{"formula": "CuAl2Ga3O8", "sg": "R3m", "xc": "hybrid DFT (HSE06)", "ΔHf [eV/atom]": -2.11}